DFT results

HfO2 (P4_2/nmc), point defect Ru_Hf | DD-RSH-CAM (remark: this charge state isn't settled) | shortest Ru–O bond length, q = +4: 1.71 Å | Ru displacement from the ideal lattice site, charge state +4: 0.36 Å | shortest Ru–O bond length, q = +3: 1.85 Å | Ru displacement from the ideal lattice site, charge state +3: 0.66 Å | shortest Ru–O bond length, q = +2: 1.80 Å | Ru displacement from the ideal lattice site, charge state +2: 0.26 Å
SiO2(101) (α-cristobalite, 4.9 single silanols/nm²), band of the O-H stretch of OH bonded to Hf and Si (one mode per cell) at the reacting site after the step O-HfCl3* + H2O → O-HfCl2(OH)* + HCl (earlier: HfCl4 binds at O-H and loses Cl as HCl), computational cell 1.6 nm² in area | rev-vdW-DF2 (remark: the product may have lower forms) | d_avg of the bonds involved in the stretching mode: 0.979 Å
bare W(110) surface, tetrakis(dimethylamido)hafnium adsorbed on a full inhibitor layer of benzaldehyde (bound by benzaldehyde → C7H5O* + ½ H2; 2.0 per nm²), less one molecule per cell,, surface cell area 1.48 nm², p = 10 Pa | transition-state theory on r2SCAN+rVV10 (remark: not checked against measurements; with estimated vibrations) | log10(equilibrium coverage) of the molecularly adsorbed species at 250 °C, as a fraction of sites and with reactions neglected: 0.0
gaseous Mo(OHCH2O)(OH)F2 | ωB97X-D3(BJ) | total dipole moment: 5.25 D
Mo (Im-3m), adsorbed C* on the (110) facet, surface: vicinal (5 4 -1), unreconstructed, step direction: [1-11], terrace width: 11.5 Å, coverage: 1 C per 8.1 Å of step, site: step, Mo neighbors: 1 step edge + 1 terrace + 2 step foot | RPBE on rescaled PBEsol geometries (remark: not checked against measurements) | energy relative to the most stable terrace site: 0.14 eV
amorphous InGaZnO4 (cooled at 270 K/ps), O atom (bonded to 3 In; 3.69 Å from the defect) at an O vacancy holding one H (charge -1; as H on metal; the missing O was bonded to 1 In, 1 Ga and 2 Zn; nearest metals Zn at 1.7 Å, Zn at 1.8 Å, Ga at 1.8 Å, In at 2.6 Å and Zn at 3.3 Å) | r2SCAN (remark: such values missed their lab check; a learned potential made the glass; it may ionize in a larger cell; metals trap two of the electrons, and in HSE06 such forms are almost never as stable as charge +1) | ¹⁷O C_Q: 4.75 MHz | electric field gradient asymmetry parameter: 0.20
amorphous Al2O3 with 7.2 OH per nm², C atom (in C2F3O2; bonded to 2 O and C) of reacted CF3COOH (split into C2F3O2 (on Al) and H (on O)), coverage 0.90 per nm² | r2SCAN ΔSCF on r2SCAN+rVV10 geometries (remark: not checked against measurements; one small patch, and a learned potential made the glass; the surface is metastable, as it has a lower form; other products may be lower) | initial-state contribution to the C 1s core-level shift relative to C bonded to 2 O and C in gas-phase CF3COOH: -0.39 eV
an O vacancy with added H near the interface of amorphous HfO2 on amorphous In3GaZn2O8, 2.9 Å into the amorphous In3GaZn2O8 from interface 1 | HSE06 (remark: one site in one model; includes a wider rearrangement of the stack; a lower structure may be missing; the passivant doesn't stay bonded at the defect; its depth differs with its charge; not checked against measurements) | reaction energy of passivation with H2 as the atomic reservoir, E_F at midgap of amorphous In3GaZn2O8 (negative if exothermic): -1.54 eV
the reaction PtCl2(CO)2(g) + 2 SiH4(g) → PtSi(s) + SiCl2(g) + 2 CO(g) + 4 H2(g) | RPBE//rev-vdW-DF2 (remark: this method missed its lab check, putting depositions too far uphill) | ZPE-uncorrected reaction energy (electronic energies only): -0.13 eV | Gibbs free energy of reaction at 200 °C and 1 bar partial pressure of each gas: -2.78 eV | Gibbs free energy of reaction at 300 °C and 1 bar partial pressure of each gas: -3.28 eV | Gibbs free energy of reaction at 400 °C and 1 bar partial pressure of each gas: -3.78 eV
O-vacancy defect with NH added, near the a-Al2O3/a-InGaZnO4 heterointerface, 0.2 Å into the a-InGaZnO4 from interface 1 | TASK (remark: one site in one model; a metastable level in HSE06; the glass itself may hold the carrier; the passivant doesn't stay bonded at the defect; includes a wider rearrangement of the stack; an unsure charge correction; the same calculation in HSE06 missed its lab check) | E_t − E_v (+3/+2), a-InGaZnO4: 0.74 eV
amorphous indium gallium zinc oxide with an atomic ratio of In:Ga:Zn = 4:2:3, Ga atom (bonded to 4 O; 2.64 Å from the defect) at interstitial H (charge -1; as a hydroxyl; nearest metals Ga at 2.3 Å, Zn at 2.5 Å, Zn at 2.5 Å, Zn at 2.5 Å and Ga at 2.6 Å) | r2SCAN (remark: such values missed their lab check; a learned potential made the glass; it may ionize in a larger cell; metals trap two of the electrons, and in HSE06 such forms are almost never as stable as charge +1; the sign means little, as η is near 1) | quadrupole interaction constant C_Q of the ⁷¹Ga nucleus: 19.5 MHz | electric field gradient asymmetry parameter: 0.95
H/Si(110) surface, H-covered everywhere but the reaction site, reaction Si3H8(g) → Si2H5* + SiH3* (dissociative adsorption) at two top atoms that surface each other across a trough (bare Si and bare Si), slab model with a 1.25 nm² lateral cell | r2SCAN+rVV10 | d_Si–Si in the final state (FS), shorter of two bonds formed: 2.36 Å | length of the longer of the two new Si–Si bonds in the product: 2.36 Å
Co monomer on a monolayer of W strained pseudomorphically to Ru(0001) | r2SCAN+rVV10 (remark: this method missed its lab check on metal adatoms; functionals disagree on its spin; the added element's arrangement is assumed) | adsorption energy referenced to the isolated gas-phase atom (negative if bound): -4.692 eV
m-ZrO2(-111) hydroxylated with 4.5 bridging OH nm⁻², reaction O-H* + Hf(MeCp)2Me2 → O-Hf(MeCp)2Me* + CH4 (Hf(MeCp)2Me2 = dimethylbis(methylcyclopentadienyl)hafnium), 1.33 nm² of surface per supercell | ωB97M-V//r2SCAN+rVV10 (remark: not checked against measurements) | reaction energy from the separated reactants to the adsorbed products: -2.66 eV | reaction energy between isolated reactants and isolated products: -2.57 eV | desorption energy E_des of the gas-phase product: 0.09 eV
cubic diamond (C), point defect Gd_C, q = -1 | PBEsol (remark: from a small supercell, whose images affect the defect strongly) | on-site IFC of Gd (isotropic): 37.3 eV/Å²
3C-SiC (F-43m), Ba on Si's site, charge +2, 4 unpaired electrons, no free-carrier scattering, 1e20 defects/cm³ | r2SCAN + T-matrix and Boltzmann transport (remark: this method missed its lab check on dopants that give free carriers; the defect's scattering is probably a little low; leaves out scattering by the defect's spin or reorientation) | average rate of phonon scattering by defects at 2 THz: 5.3 ns⁻¹ | average rate of phonon scattering by defects at 3 THz: 920 ns⁻¹ | average rate of phonon scattering by defects at 4 THz: 91 ns⁻¹ | average rate of phonon scattering by defects at 6 THz: 50 ns⁻¹ | average rate of phonon scattering by defects at 8 THz: 120 ns⁻¹ | average rate of phonon scattering by defects at 12 THz: 110 ns⁻¹